β-gallium(III) oxide in C2/m, Re replacing Ga (ReGa), charge +1, spin 3/2, on the Ga site with 6 O at a mean 2.00 Å, about Cs symmetry, nucleus: Ga with 6 O at 1.91 to 2.14 Å, 3.15 Å from the atom with the most spin, mean of 2 alike by PBEsol on HSE06 geometries -> e²qQ/h for ⁶⁹Ga 11.4 MHz, Voronoi atomic spin population ρ 0.011 electrons
hexagonal gallium(III) nitride, In replacing Ga adjacent to Mn replacing Ga (InGa–MnGa), charge +2, spin 1, about C1 symmetry, nucleus: Ga with 4 N at 1.92 to 2.05 Å, 3.21 Å from the atom with the most spin by HSE06 hybrid DFT -> e²qQ/h for ⁶⁹Ga 31.7 MHz, η_EFG 0.03, Voronoi atomic spin population ρ 0.008 electrons, spin-up minus spin-down s occupation in the atom's PAW sphere 0.003 electrons, site-projected net spin of p character (PAW sphere) 0.006 electrons, d-orbital spin population in the atom's PAW sphere -0.001 electrons
θ-aluminum oxide, Ga replacing Al adjacent to an O-site vacancy (GaAl–VO), charge +1, spin 1/2, on the Al site with 4 O at a mean 1.77 Å and the O site with 3 Al at a mean 1.83 Å, about Cs symmetry, nucleus: Ga with 3 O at 1.83 to 1.87 Å, part of the defect and with the most spin by DD-PBE0 on HSE06 geometries (remark: this charge is never the stable one) -> e²qQ/h for ⁶⁹Ga 15.7 MHz, Voronoi atomic spin population ρ 0.491 electrons
bixbyite indium(III) oxide in Ia-3, Ga replacing In adjacent to Ga replacing In (GaIn–GaIn), charge +1, spin 1/2, on the In site with 6 O at a mean 2.18 Å and the In site with 6 O at a mean 2.19 Å, about C1 symmetry, nucleus: Ga with 6 O at 1.97 to 2.09 Å, part of the defect, 2.08 Å from the atom with the most spin by HSE06 hybrid DFT -> e²qQ/h for ⁶⁹Ga 13.3 MHz, η_EFG 0.27, Voronoi atomic spin population ρ -0.008 electrons, spin-up minus spin-down s occupation in the atom's PAW sphere -0.003 electrons, site-projected net spin of p character (PAW sphere) -0.006 electrons, d-orbital spin population in the atom's PAW sphere -0.001 electrons